Simulation summary

compound & space group & theory & computed band gap [eV] \\
\hline
chalcopyrite BeGeP2 & - & DD-RSH-CAM with spin-orbit coupling & 1.6 \\
Hf3O8Ti & Fmm2, no. 42 & r²SCAN & 3.8 \\
AgCuGaInTe4 & I-4, no. 82 & HSE06 with spin-orbit coupling & 0.9 \\
neltnerite (CaMn6O12Si) & - & r2SCAN+U & 0.8 \\